r²SCAN gives Y4ZnGa3 in Im-3m a density of 5.78 g/cm³, an energy above competing phases of 68 meV/atom and a states at Fermi level of 0.45 per eV per atom.
r²SCAN+U gives YbCrO3 in Pnma a density of 8.47 g/cm³ and an energy above competing phases of -32 meV/atom.
r²SCAN gives AcMg in Pm-3m a density of 5.92 g/cm³, an energy above competing phases of 9 meV/atom, a cohesive energy of 2.72 eV/atom and a states at Fermi level of 1.00 per eV per atom.
r²SCAN predicts that Sc4C3 in I-43d has a density of 3.84 g/cm³, an energy above competing phases of -46 meV/atom and a cohesive energy of 6.21 eV/atom.
r²SCAN predicts that NbV5 in P-3m1 has a density of 6.58 g/cm³, an energy above competing phases of 27 meV/atom and a states at Fermi level of 0.79 per eV per atom.
HSE gives Cu2MnAlSe4 in I-4 a density of 4.84 g/cm³ and an energy above competing phases of 46 meV/atom.
r²SCAN predicts that Fe6Ga2B in P4/mmm has a density of 7.63 g/cm³, an energy above competing phases of 146 meV/atom, a cohesive energy of 4.45 eV/atom and a states at Fermi level of 0.61 per eV per atom.
r²SCAN+rVV10 predicts that Ag2MgGeTe4 in I-42m has a density of 5.43 g/cm³, an energy above competing phases of 37 meV/atom and a cohesive energy of 3.06 eV/atom.
r²SCAN+rVV10 gives MgBeSn2Sb4 in I-4 a density of 5.09 g/cm³, an energy above competing phases of 31 meV/atom and a cohesive energy of 3.06 eV/atom.
r²SCAN predicts that HgIn4Te3 in C2/m has a density of 6.05 g/cm³, an energy above competing phases of 90 meV/atom and a cohesive energy of 2.38 eV/atom.
r²SCAN predicts that Nd6IrO12 in R-3 has a density of 7.20 g/cm³ and an energy above competing phases of -7 meV/atom.
r²SCAN gives Hf5CuPb3 in P6_3/mcm a density of 13.77 g/cm³, an energy above competing phases of -13 meV/atom, a cohesive energy of 5.08 eV/atom and a states at Fermi level of 0.68 per eV per atom.
r²SCAN gives kilchoanite (Ca3Si2O7) a density of 3.00 g/cm³, an energy above competing phases of 1 meV/atom and a cohesive energy of 6.26 eV/atom. In the lab, it shows a density of 3.003 g/cm³ (kilchoanite, X-ray density).
r²SCAN predicts that Ag3GeO4 in P-43n has a density of 6.98 g/cm³, an energy above competing phases of 21 meV/atom, a cohesive energy of 3.74 eV/atom and a states at Fermi level of 0.34 per eV per atom.
r²SCAN predicts that Hf3Ru2 in P4/mmm has a density of 13.70 g/cm³, an energy above competing phases of 24 meV/atom, a cohesive energy of 7.00 eV/atom and a states at Fermi level of 0.47 per eV per atom.
optB86b-vdW predicts that La4Ir2Se in R-3m has a density of 8.16 g/cm³, an energy above competing phases of 39 meV/atom and a states at Fermi level of 0.28 per eV per atom.